DFT results

| Compound | Symmetry | Functional | Result |
|---|---|---|---|
| Nd2Co2Al | Immm | DFT (r2SCAN) | distance between nearest cobalt atoms 2.41 angstrom; first-neighbor distance r(Co–Al) 2.55 angstrom; first-neighbor distance r(Nd–Co) 3.04 angstrom |
| Cs5TlI6 | C2/m | r²SCAN+rVV10 | first-neighbor distance r(Tl–I) 3.58 angstrom; first-neighbor distance r(Cs–I) 3.78 angstrom |
| Y3Pd2Ag3 | P-62m | DFT (r2SCAN) | first-neighbor distance r(Y–Pd) 2.90 angstrom; distance between nearest silver atoms 2.91 angstrom |
| C36H26Cl2N2O8 | P-1 | r²SCAN+rVV10 | first-neighbor distance r(H–N) 1.06 angstrom; first-neighbor distance r(C–H) 1.08 angstrom; first-neighbor distance r(H–O) 1.08 angstrom; first-neighbor distance r(C–O) 1.23 angstrom; distance between nearest carbon atoms 1.35 angstrom; first-neighbor distance r(C–Cl) 1.74 angstrom |
| Li3FeV(PO4)2(OH)2 | P1 | r²SCAN+U | first-neighbor distance r(H–O) 0.97 angstrom; first-neighbor distance r(P–O) 1.51 angstrom; first-neighbor distance r(Li–O) 1.95 angstrom; first-neighbor distance r(V–O) 1.95 angstrom; first-neighbor distance r(Fe–O) 2.09 angstrom |
| CaAu2Al | P6_3/mmc | DFT (r2SCAN) | first-neighbor distance r(Au–Al) 2.67 angstrom; first-neighbor distance r(Ca–Au) 3.09 angstrom |
| NbCoCuAl | F-43m | DFT (r2SCAN) | first-neighbor distance r(Co–Al) 2.59 angstrom; first-neighbor distance r(Nb–Co) 2.59 angstrom; first-neighbor distance r(Nb–Cu) 2.59 angstrom |
| Rb3NpGe2O8 | C2/m | DFT (r2SCAN) | first-neighbor distance r(Ge–O) 1.70 angstrom; first-neighbor distance r(Np–O) 2.08 angstrom; first-neighbor distance r(Rb–O) 2.73 angstrom |
| Tl2PaU2S6 | C2/m | r²SCAN+rVV10 | first-neighbor distance r(Pa–S) 2.74 angstrom; first-neighbor distance r(U–S) 2.79 angstrom; first-neighbor distance r(Tl–S) 3.21 angstrom |
| SrCu3Pd4O12 | Im-3 | r²SCAN+U | first-neighbor distance r(Cu–O) 1.93 angstrom; first-neighbor distance r(Pd–O) 2.01 angstrom; first-neighbor distance r(Sr–O) 2.66 angstrom |
| Ni4ZnSn | C2/m | DFT (r2SCAN) | distance between nearest nickel atoms 2.48 angstrom; first-neighbor distance r(Ni–Zn) 2.53 angstrom; first-neighbor distance r(Ni–Sn) 2.60 angstrom |
| Zr2IrSi | Amm2 | DFT (r2SCAN) | first-neighbor distance r(Ir–Si) 2.56 angstrom; first-neighbor distance r(Zr–Ir) 2.75 angstrom |